According to r2SCAN on an unrelaxed geometry taken from a crystal, gaseous V(C11H16N)2 (C11H16N has SMILES CN1CCC(c2ccc[cH-]2)CC1) (from the crystal with space group P-1, 2 formula units per primitive cell) has an E(S = 1/2) − E(S = 3/2) of 65 kJ/mol.